We ran r2SCAN meta-GGA on GaCuPt<sub>2</sub> (I4/mmm) and found that its formation energy is -0.5 eV/atom. When Bi<sub>3</sub>YNa<sub>6</sub> (Immm) is calculated with r2SCAN+rVV10, the formation energy is -0.5 eV/atom. When RuHfH<sub>3</sub> (Cmcm) is calculated with r2SCAN meta-GGA, the formation energy is -0.4 eV/atom. We ran DFT (PBEsol) on PbSn (P4/mmm) and found that its formation energy is 0.0 eV/atom.